purple plague in Fm-3m, cubic, Au lattice sites left vacant at random, c = 5.8/100 per lattice site, or 17% relative to Au sites only by DFT (PBEsol) (remark: many defects may have changed form on relaxing) -> typical distance from Au to the nearest Au 4.09 Å, typical distance from Au to the nearest Al 2.56 Å, typical distance from Al to the nearest Al 2.83 Å